SiGe (space group R3m) was studied in GFN1-xTB (tight binding), where its calculated max. energy gap near E_F equals 0.308 eV and its calculated HOMO-LUMO gap equals 0.308 eV. Experiment gives Si0.5Ge0.5 (alloy, amorphous) an optical gap of 1.43 eV (film, hydrogenated a-Si,Ge:H, about 50 at.% Ge, magnetron sputtered, Tauc plot).

Within GGA-PBE, monoclinic ordered Ta0.5Nb2.5N5 (space group Cm) (remark: doubtful: it includes the strain energy of another functional's geometry) is found to have a mixing energy relative to Ta3N5 and Nb3N5 in the Cmcm structure of 0.705 meV per atom.